Q: What does DFT (PBEsol) give for MgZnPb2As4 in I-4?
A: The mean atomic volume is 27.6 Å3/atom.

Q: What does DFT (PBEsol) give for W2Mo2GeSi7 in P4mm?
A: The density of electronic states g(E) within roughly 0.4 eV on either side of the Fermi level is 0.130 states/eV per atom, the G_Hill is 186.7 GPa, the E_VRH is 436.7 GPa, the C11 is 414.0 GPa, the C12 is 126.3 GPa and the C13 is 98.51 GPa.

Task: estimate the HSE06 hybrid DFT result for Cs2PbCl2At2 in I4/mmm.
Answer: computed minimum direct band gap 3.066 eV

Q: What does PET-OMAD-S (machine-learned potential) give for NaLiTa2S4 in P-3m1 (biaxial ε∥ = -0.5%, (0001) plane)?
A: The frequency of the lowest Γ-point optical mode (negative values denote imaginary frequencies) is 43.25 cm^-1.

Q: What does r2SCAN meta-GGA give for Ba3Ca2Bi2O2 in P-4m2 (remark: without LO-TO splitting)?
A: The ω_max(Γ) is 368 cm^-1.

Q: What does PET-MAD-S 1.6 (machine-learned potential) give for K2CdTe2 in Ibam?
A: The mean atomic volume is 38.1 Å3/atom.

Q: What does PET-OMAD-S (machine-learned potential) give for ScRhZn3Cd in R3m?
A: The Debye temperature (elastic) is 374.1 K.

Task: estimate the LAK result for Ti3Cu in Fm-3m (at the lattice parameters of Ti3Ir).
Answer: spin polarization near EF -20.22 % and maximum local spin moment 1.525 Bohr magnetons

Q: What does HSE06 hybrid DFT give for TiNb4AlC2 in P-6m2?
A: The computed Eg is 0.00 eV.

Task: estimate the DFT (PBEsol) result for Cd5ZnTe2S2Se2 in Cm.
Answer: G_Hill 16.24 GPa, E_VRH 44.05 GPa, Γ-point frequency of the computational cell's topmost phonon branch 279.6 cm^-1, mixing enthalpy with respect to Cm Cd5ZnS4Se2 and Cm Cd5ZnTe4Se2 22.16 meV/atom, ν (Hill average) 0.357 and polycrystalline longitudinal sound velocity 3.634 km/s

Q: What does HSE06 hybrid DFT give for Ga4InAl2N7 in R3m?
A: The computed Eg is 2.59 eV.

Task: estimate the HSE06 hybrid DFT result for Cu2HgPbS4 in I-42m (under 3 GPa pressure) (remark: without LO-TO splitting).
Answer: ω_max(Γ) 336 cm^-1

Task: estimate the SevenNet-0 (machine-learned potential) result for CuNiSn4 in P4/mmm.
Answer: bulk modulus 63 GPa

Task: estimate the GFN1-xTB (tight binding) result for Pb3ZnSe2Te2 in R-3m.
Answer: C44 18.99 GPa, ν (Hill average) 0.416, polycrystalline longitudinal sound velocity 3.280 km/s, aggregate shear-wave velocity VS 1.246 km/s and Debye temperature (elastic) 140.3 K

Task: estimate the DFT-LDA result for Rh2CuSi in Fm-3m.
Answer: mean atomic volume 12.1 Å3/atom

Q: What does HSE06 hybrid DFT give for BaNi2P2 in I4/mmm (under 3 GPa pressure)?
A: The frequency of the lowest Γ-point optical mode (negative values denote imaginary frequencies) is 51.15 cm^-1.